Calculated properties

At the LAK on r²SCAN geometries level, InP (F-43m) at 6.25% Y occupancy of the In site (1.2×10²¹ Y atoms per cm³) (regular array of uncharged dopant atoms, r2SCAN+rVV10-optimized cell of the undoped host, spin-orbit effects omitted) (remark: not checked against measurements) shows a dopant scattering potential for electrons (rms matrix element times cell volume, between states 1.07 Å⁻¹ apart and 0.81 eV from the band edge) of 74 eV Å³.

According to TASK on r²SCAN geometries, InGaZnO4 (R3m) with Sc on 11.1% of the In sites (1.4×10²¹ cm⁻³) (crystal with Ga and Zn in separate layers, periodic array of neutral dopants, at the undoped r2SCAN lattice, no spin-orbit coupling) (remark: not checked against measurements) has a dopant scattering potential for electrons (rms matrix element times cell volume, between states 0.73 Å⁻¹ apart and 1.51 eV from the band edge) of 50 eV Å³.